DFT results

1. cubic gallium arsenide, complex of As-site Si and a Ga-on-As antisite (Si_As–Ga_As), charge -1, Cs symmetry, local vibrational mode: the 2nd highest of 3: HSE06 at r²SCAN's lattice (remark: the structure may be metastable in r2SCAN) harmonic vibrational frequency (64-site supercell, single k-point) 389 1/cm
2. Mg3CdTe4 (P-43m), interstitial Ru atom (Ru_i), alloy with ordered site occupancies: HSE06 hybrid DFT nearest-neighbour Ru–Te distance, charge state +2 2.92 Å, nearest-neighbour Ru–Mg distance, charge state 0 2.76 Å, nearest-neighbour Ru–Te distance, charge state -1 2.69 Å
3. amorphous-phase Ta2O5, reaction Ta-O + HBr → Ta-Br + H-O of one molecule with one Ta-O bond, at the bond with the lowest-energy activated complex found: rev-vdW-DF2 on r²SCAN+rVV10 geometries (remark: barely checked against measurements; a learned potential made the glass; probably about 0.2 eV too low, to judge by coupled cluster on molecules; the search is unsure in glasses with a metal; the molecule may have easier ways to react; the attacked bond doesn't fully break) E_a (from the molecule's lowest state next to the bond) 0.23 eV
4. interface-adjacent O interstitial in the Al2O3/GaN(0001) heterostructure, 2.2 Å into the GaN from interface 1, the Ga face, (0001), of GaN against Al2O3, bonded to 4 Ga at charge +2, bonded to 3 Ga at charge -2: HISS (remark: one site in one model; not converged with the cell's size; the same calculation in HSE06 missed its lab check) effective Hubbard correlation energy U of the defect at charge -1 -1.46 eV